Calculated properties

## P2WO6 (C2/m)
PET-MAD-S 1.6 (machine-learned potential) results
lowest ω_opt(Γ) (< 0 if imaginary): -344.2 cm⁻¹

## tetragonal AgMo4 (I4/m, No. 87)
PET-OMat-S (machine-learned potential) results
lowest ω_opt(Γ) (< 0 if imaginary): 127.0 cm⁻¹

## Hf2Ir2Co2InPb (P-4m2)
PET-OMat-S (machine-learned potential) results
lowest ω_opt(Γ) (< 0 if imaginary): 80.56 cm⁻¹

## orthorhombic BiCd2PO6 (Cmc21, No. 36)
MACE-MPA-0 (machine-learned potential) results
lowest ω_opt(Γ) (< 0 if imaginary): 48.41 cm⁻¹

## rhombohedral Ta4Si3P (R-3m, No. 166)
PET-MAD-S 1.6 (machine-learned potential) results
lowest ω_opt(Γ) (< 0 if imaginary): 60.99 cm⁻¹

## monoclinic Au2AgK2FrP2 (C2/m, No. 12)
DFT (PBEsol) results
lowest ω_opt(Γ) (< 0 if imaginary): 39.79 cm⁻¹
threshold energy for strong absorption (10 per micrometer): 1.545 eV
589 nm reflectivity: 36.58 %
refractive index n (λ = 589 nm): 3.563
optical constant k at λ = 589 nm: 1.285
refractive index n (λ = 193 nm): 1.388

## hexagonal Na2Cs4SbP (P-6m2, No. 187)
PET-MAD-S 1.6 (machine-learned potential) results
lowest ω_opt(Γ) (< 0 if imaginary): 41.14 cm⁻¹

## B5Al3PSb7 (Pmm2)
PET-OMAD-S (machine-learned potential) results
lowest ω_opt(Γ) (< 0 if imaginary): 64.01 cm⁻¹

## MgZn3Hg2S6 (P1)
DFT (PBEsol) results
lowest ω_opt(Γ) (< 0 if imaginary): 37.57 cm⁻¹

## trigonal PtCrF6 (P-31c, No. 163)
MACE-MPA-0 (machine-learned potential) results
lowest ω_opt(Γ) (< 0 if imaginary): -194.5 cm⁻¹

## Sc2PdSb3 (P-4m2)
DFT (PBEsol) results
lowest ω_opt(Γ) (< 0 if imaginary): 55.10 cm⁻¹

## Ta4W5 (P-3m1)
DFT (PBEsol) results
lowest ω_opt(Γ) (< 0 if imaginary): 105.4 cm⁻¹